* As2Se3 with an amorphous structure, one CO2 molecule, at one cell's lowest site, centred 2.96 Å from the nearest atom of the undisturbed glass, closest contact O to As 3.15 Å, at rest: r2SCAN+rVV10 (remark: a learned potential made the glass) ω_harm of the guest (7th highest mode, fixed host) 80 1/cm, ω_harm of the guest (8th highest mode, fixed host) 70 1/cm, ω_harm of the guest (9th highest mode, fixed host) 40 1/cm
* Na2Si2O5 with an amorphous structure, one N2 molecule, at one cell's lowest site, centred 2.85 Å from the nearest atom of the undisturbed glass, closest contact N to Na 2.45 Å, at rest: r2SCAN+rVV10 (remark: a learned potential made the glass) highest harmonic vibrational wavenumber of the guest in the rigid glass 2490 1/cm, guest harm. vib. freq. (2nd highest, glass fixed) 230 1/cm, 3rd highest harmonic vibrational wavenumber of the guest in the rigid glass 180 1/cm, ω_harm of the guest (4th highest mode, fixed host) 170 1/cm, ω_harm of the guest (5th highest mode, fixed host) 130 1/cm, ω_harm of the guest (6th highest mode, fixed host) 80 1/cm
* ZrSiO4 with an amorphous structure, one Ar atom, at one cell's bottleneck, in a ring of 2 Zr, 3 Si and 5 O atoms, centred 1.68 Å from the nearest atom of the undisturbed glass, closest contact Ar to O 2.59 Å, at the transition state: r2SCAN+rVV10 (remark: a learned potential made the glass; bonds of the glass change) highest harmonic vibrational wavenumber of the guest in the rigid glass 280 1/cm, guest harm. vib. freq. (2nd highest, glass fixed) 210 1/cm
* amorphous La2Si2O7, one Ne atom, at one cell's lowest site, centred 2.6 Å from the nearest atom of the undisturbed glass, closest contact Ne to O 2.61 Å, at rest: r2SCAN+rVV10 (remark: a learned potential made the glass; bonds of the glass change; counted from a lower form of the glass; a structure isn't fully relaxed) highest harmonic vibrational wavenumber of the guest in the rigid glass 180 1/cm, guest harm. vib. freq. (2nd highest, glass fixed) 130 1/cm, 3rd highest harmonic vibrational wavenumber of the guest in the rigid glass 80 1/cm